Simulation summary

amorphous InGaZnO4 of low density (4.75 g/cm³), O atom (bonded to 2 Ga and 1 Zn; 2.84 Å from the defect) at interstitial H (charge -1; as H on metal; nearest metals Ga at 1.6 Å, Ga at 3.3 Å, Zn at 3.5 Å, Zn at 3.5 Å and Ga at 3.6 Å) by LAK on r2SCAN geometries (remark: such values missed their lab check; a learned potential made the glass; usually not the lowest form at this charge; includes a lasting rearrangement of the glass) -> ¹⁷O C_Q 4.99 MHz